DFT (PBEsol) run on Zn5S4Te [I-4m2, tetragonal] finished: elastic constant C13 = 57.85 GPa, elastic constant C33 = 94.49 GPa, elastic constant C44 = 41.58 GPa, VRH Poisson's ratio = 0.308, polycrystalline longitudinal elastic wave velocity vl = 4.934 km s⁻¹, transverse elastic wave velocity in the polycrystal = 2.599 km s⁻¹
DFT (PBEsol) run on BaPbTe2 [R3m] finished: elastic constant C13 = 27.55 GPa, elastic constant C33 = 66.17 GPa, elastic constant C44 = 26.09 GPa, VRH Poisson's ratio = 0.296, polycrystalline longitudinal elastic wave velocity vl = 2.997 km s⁻¹, transverse elastic wave velocity in the polycrystal = 1.614 km s⁻¹